Task: estimate the MN15 result for Se<sub>I</sub> (site 2 of 2) in I [Cmcm, no. 63] (1/32 substitution) (remark: doubtful).
Answer: calculated maximum gap around the Fermi energy 2.363 eV and calculated occupied-unoccupied gap 2.363 eV
Experimentally, undoped I2 (orthorhombic) has a band gap of 1.3 eV (approximate value).

Task: estimate the r²SCAN+rVV10 result for the (100) surface of Ba2CuO3 [Immm] (9.4 Å film).
Answer: surface energy 1.49 J/m2

Q: What does r²SCAN+rVV10 give for Va<sub>Te</sub><sup>0</sup> in ordered Ba<sub>0.5</sub>Sr<sub>0.5</sub>Te [R-3m, no. 166] (28-atom supercell, referenced to the pure elements) (remark: doubtful)?
A: The E<sub>form</sub> is 4.63 eV.

Q: What does GGA-PBEsol give for SrMgZn [P-6m2, no. 187]?
A: The density of electronic states g(E) within roughly 0.4 eV on either side of the Fermi level is 0.763 states/eV per atom.

Q: What does r²SCAN+SOC give for Va<sub>Ag</sub><sup>0</sup> in Au<sub>5</sub>AgSb [P4/mmm, no. 123] (28-atom simulation cell)?
A: The density of electronic states g(E) within roughly 0.4 eV on either side of the Fermi level is 0.368 states/eV per atom.

Task: estimate the HSE result for P<sub>Al</sub><sup>0</sup> in In<sub>3</sub>AlP<sub>3</sub>As [Pmm2, no. 25] (32-atom supercell, referenced to the pure elements) (remark: doubtful: it includes the strain energy of another functional's geometry).
Answer: E<sub>form</sub> 3.31 eV

Q: What does vdW-DF2 give for P<sub>Mg</sub> in B8 MgTe (1/24 substitution) (remark: doubtful: the cell isn't fully relaxed)?
A: The substitutional energy is 3.44 eV.

Task: estimate the HSE result for the (010) surface plane of LaHS<sub>2</sub> [P2<sub>1</sub>/m, no. 11] (13.2-Å-thick slab).
Answer: electron affinity (EA) 2.44 eV

Task: estimate the r²SCAN result for Va<sub>Ti</sub><sup>0</sup> in TiV<sub>2</sub>Co<sub>9</sub> [P4/mmm, no. 123] (48-atom supercell, referenced to the pure elements) (remark: doubtful).
Answer: E<sub>form</sub> 0.36 eV

Q: What does GGA-PBEsol give for the (100) surface plane of BeCd<sub>3</sub>S<sub>4</sub> [I-42m, no. 121] (8.4-Å-thick slab)?
A: The calculated minimum direct band gap is 0.771 eV.

Task: estimate the HSE result for ZnCdHgO<sub>3</sub> [C2/m, no. 12].
Answer: formation enthalpy -0.87 eV per atom

Q: What does optPBE-vdW give for ScMo5 [Cmmm]?
A: The calculated electronic band gap is 0.00 eV.

Task: estimate the PBEsol+DMFT result for Ti2GaC MAX phase [P63/mmc].
Answer: highest long-lived on-site d-electron moment in the paramagnetic (PM) phase 0.041 Bohr magnetons and maximum equal-time d-shell moment 1.549 Bohr magnetons

Task: estimate the r²SCAN+SOC result for the (11-20) surface of GeSi6C [R3m] (9.2 Å film).
Answer: density of electronic states g(E) within roughly 0.2 eV on either side of the Fermi level 0.228 states/eV per atom

Q: What does r²SCAN give for Co<sub>4</sub>PdNi<sub>3</sub> [C2/m, no. 12]?
A: The formation enthalpy is 0.03 eV per atom.

Q: What does DSH give for S<sub>Pd</sub><sup>0</sup> (site 1 of 2) in SrPd<sub>2</sub>S<sub>4</sub> [P2<sub>1</sub>/m, no. 11] (28-atom simulation cell)?
A: The calculated maximum gap around the Fermi energy is 1.559 eV and the calculated occupied-unoccupied gap is 1.559 eV.

Q: What does HSE give for Cr<sub>Zn</sub> in wurtzite ZnS (dopant: Cr, 12.5%) (remark: doubtful)?
A: The calculated maximum gap around the Fermi energy is 1.613 eV.
Experimentally, undoped ZnS (2H, P63mc) has a band gap of 3.89 eV.

Q: What does r²SCAN give for ScNi<sub>5</sub>Al<sub>4</sub> [P4/mmm, no. 123]?
A: The lattice parameter a is 2.898 Å, the lattice constant c is 14.85 Å, the D<sub>calc</sub> is 5.947 g cm⁻³, the average nearest-neighbour interatomic distance is 2.495 Å and the minimum interatomic distance is 2.454 Å.

Q: What does PBEsol+D3 give for a (101) slab of SrGaAlSe4 [P4/nbm] (thickness t = 4.8 Å)?
A: The calculated minimum direct band gap is 2.604 eV.

Q: What does rev-vdW-DF2 give for W<sub>4</sub>S<sub>6</sub>TeSe [Pm, no. 6]?
A: The formation enthalpy is -0.78 eV per atom.

Task: estimate the r²SCAN result for the (100) surface of LaIr2Ga2 [P4/nmm] (6.4 Å film).
Answer: WF 4.05 eV

Q: What does optB88-vdW give for Zr<sub>Hf</sub> in HfAsP [P4/nmm, no. 129] (1/8 substitution)?
A: The density of electronic states g(E) within roughly 0.4 eV on either side of the Fermi level is 0.311 states/eV per atom.

Task: estimate the vdW-DF-cx result for a nanosheet of HfMoSn<sub>3</sub>Se<sub>10</sub> [Cm, no. 8] (2-layer slab).
Answer: calculated electronic band gap 0.00 eV

Q: What does HSE give for Cd substituting for Cr in Cu2Cr3TaS8 [R-3m] (1 in 6) (remark: not the ground state; doubtful: it includes the strain energy of another functional's geometry)?
A: The substitutional energy is 2.67 eV.

Task: estimate the HISS result for the (010) surface plane of Si [P2<sub>1</sub>/m, no. 11] (hydrogen-terminated film, 11.5 Å thick).
Answer: calculated minimum direct band gap 2.346 eV
In experiments on bulk Si (phase not stated), the smallest direct gap is 3.4 eV (4 K).

Q: What does r²SCAN give for Va<sub>Mo</sub><sup>0</sup> (site 3 of 4) in W<sub>5</sub>Mo<sub>7</sub> [P2/m, no. 10] (24-atom simulation cell)?
A: The average outward breathing displacement of the defect's nearest neighbours is -0.017 Å and the maximum atomic displacement in the host lattice is 0.031 Å.

Task: estimate the DD-PBE0 result for SiS2 [P21/c].
Answer: calculated maximum gap around the Fermi energy 4.651 eV and calculated occupied-unoccupied gap 4.651 eV

Task: estimate the PET-OMat-S (machine-learned potential) result for La<sub>Sm</sub> in SmTlS<sub>2</sub> [R-3m, no. 166] (1/7 substitution).
Answer: substitutional energy -0.20 eV

Q: What does GGA-PBEsol give for a neutral Zn vacancy in La2MnZnN [P4/mmm] (30-atom cell, from the pure elements)?
A: The E<sub>form</sub> is 0.84 eV.

Task: estimate the optB88-vdW result for the (100) surface plane of BaAuIn<sub>2</sub>Ge [I4mm, no. 107] (7.0-Å-thick slab).
Answer: WF 3.83 eV

Q: What does HSE give for the (11-20) surface plane of Ta<sub>4</sub>Al<sub>2</sub>CN [P-3m1, no. 164] (4.5-Å-thick slab)?
A: The WF is 3.79 eV.

Q: What does r²SCAN+rVV10 give for the (100) surface plane of VCr<sub>5</sub> [Cmmm, no. 65] (12.0-Å-thick slab)?
A: The density of electronic states g(E) within roughly 0.2 eV on either side of the Fermi level is 0.734 states/eV per atom.